Crystal  Space group  Case  Theory  Result
magnesium cadmium zinc selenide MgCd₂ZnSe₄  Amm2  Na_Mg, 1/4 substitution  r2SCAN  a-axis lattice constant 4.232 Å; b 8.433 Å; c 12.04 Å; average bond length at the dopant site (4 nearest neighbors) 2.720 Å; volume change per atom 1.132 %
rutile-type zirconia  P4₂/mnm  N_O, 1/16 substitution  r2SCAN  total spin moment per cell 1 Bohr magnetons; largest local magnetic moment (spin contribution) 0.657 Bohr magnetons
InSc3O6  R3  -  MACE-MPA-0 (machine-learned potential)  atomic volume 12.3 Å³/atom
AgCrTe2  P-3m1  (11-20) surface, 4.2 Å film  PBEsol  electronic DOS in a window of about ±0.2 eV centered on the Fermi energy 0.510 states/eV per atom; spin polarization near EF 99.91 %; largest local magnetic moment (spin contribution) 3.125 Bohr magnetons